{"compound": "ordered Hf0.4Ti0.6O2", "space_group": "C2/m", "method": "PBEsol", "m_e* [m_e]": 1.16}
{"compound": "Li2HfO3 (lithium hafnate)", "space_group": "C2/m", "method": "AM05", "m_e* [m_e]": 0.84}
{"compound": "InCu7O4", "space_group": "C2/m", "system": "+1% [001] uniaxial strain, lateral dimensions fixed", "method": "LDA", "m_e* [m_e]": 0.22}
{"compound": "matlockite-type BaFI", "space_group": "P4/nmm", "system": "-2.25% uniaxial strain along [110], other dimensions held", "method": "PBE+D3(BJ)", "m_e* [m_e]": 0.44}
{"compound": "KCO2", "space_group": "Pbam", "system": "shear strain of +1.5% between the [010] and [001] directions", "method": "PBEsol", "m_e* [m_e]": 1.43}
{"compound": "ordered Ge0.25Si0.75O2", "space_group": "C2", "system": "biaxially strained by +2% in the (001) plane, cell otherwise fixed", "method": "PBE+D3(BJ)", "m_e* [m_e]": 0.62}
{"compound": "ordered W0.5Mo0.5O2", "space_group": "P-6m2", "method": "LDA", "m_e* [m_e]": 0.65}
{"compound": "Zr3Ge3Si6N16", "space_group": "P1", "method": "SCAN", "m_e* [m_e]": 0.52}
{"compound": "ordered Hf0.25Zr0.75O2", "space_group": "C222", "method": "r²SCAN", "m_e* [m_e]": 0.63}
{"compound": "rutile tin dioxide", "method": "LDA+U", "m_e* [m_e]": 0.14, "experiment": "electron mass = 0.3 m_e (density-of-states)"}
{"compound": "ScSi2TaO8", "space_group": "I-4m2", "method": "LAK", "m_e* [m_e]": 1.86}
{"compound": "cubic cesium lead bromide", "system": "-1.6% strain applied along the [111] axis", "method": "PW91", "remark": "doubtful: the result may have an error that comes from the set-up or the analysis", "m_e* [m_e]": 0.23}
{"compound": "BaCdMoWO8", "space_group": "I-4", "method": "BLYP", "m_e* [m_e]": 0.92}
{"compound": "CsKSnCl6", "space_group": "P4/nmm", "method": "PBEsol", "m_e* [m_e]": 0.49}
{"compound": "Sn3SiGe5C9", "space_group": "P31m", "method": "PBEsol", "m_e* [m_e]": 0.32}
{"compound": "2H-tungsten diselenide", "system": "shear strain of +1.5% between the [1-100] and [0001] directions", "method": "LDA", "remark": "doubtful", "m_e* [m_e]": 0.44}
{"compound": "Li2AsTaO6", "space_group": "R3", "method": "LDA", "m_e* [m_e]": 0.94}
{"compound": "PbCdSSe", "space_group": "P3m1", "system": "+1% [11-20] uniaxial strain, lateral dimensions fixed", "method": "PBE", "remark": "doubtful", "m_e* [m_e]": 0.13}
{"compound": "ordered Sn0.25Ge0.75Se0.25Te0.75", "space_group": "Cm", "system": "+1% (001) biaxial strain", "method": "AM05", "remark": "doubtful", "m_e* [m_e]": 0.22}
{"compound": "RbGaO2", "space_group": "Fd-3m", "system": "+2% (001) biaxial strain", "method": "LDA", "m_e* [m_e]": 0.30}
{"compound": "InBNP", "space_group": "P-6m2", "method": "r²SCAN+D3(BJ)", "m_e* [m_e]": 0.27}
{"compound": "YInF6", "space_group": "P4/mmm", "system": "+1.5% (110) biaxial strain", "method": "PBEsol", "m_e* [m_e]": 0.57}
{"compound": "CsH2AsO4", "space_group": "P21/m", "system": "+1% uniaxial strain along [100]", "method": "PBE", "m_e* [m_e]": 0.56}
{"compound": "ZrSnGeSi3N8", "space_group": "R3m", "system": "+2.4% strain applied along the [0001] axis", "method": "r²SCAN", "m_e* [m_e]": 0.19}